formula	system	theory	remark	⁷¹Ga quadrupolar coupling constant C_Q [MHz]
InGaZnO4 (amorphous)	Ga atom (bonded to 4 O; 2.88 Å from the defect) at interstitial H (charge -1; as a hydroxyl; nearest metals Ga at 2.4 Å, Ga at 2.5 Å, Ga at 2.7 Å, In at 2.8 Å and Ga at 2.9 Å)	HSE06 on r2SCAN geometries	such values missed their lab check; a learned potential made the glass; it may ionize in a larger cell; metals trap two of the electrons, and in HSE06 such forms are almost never as stable as charge +1; the sign means little, as η is near 1	19.0